{"compound": "ScZrTi2Bi2", "space_group": "I4mm", "method": "DFT (LDA)", "calculated bandgap [eV]": 0.00}